Calculated properties

| formula | space group | method | remark | density of states within about 0.4 eV of the Fermi level [states/eV per atom] | shear modulus (Hill average) [GPa] | Young's modulus (Hill average) [GPa] | highest zone-centre vibration of the computed cell [cm⁻¹] | energy of mixing from TaAlB and TaGaB in the Cmcm structure [meV/atom] | Poisson's ratio (Hill average) |
|---|---|---|---|---|---|---|---|---|---|
| Ta4Al3GaB4 | Cm | PBEsol | doubtful: it relaxed to a cell whose proportions differ from the given one's by over 8% | 0.357 | 128.6 | 318.4 | 799.6 | -1.096 | 0.238 |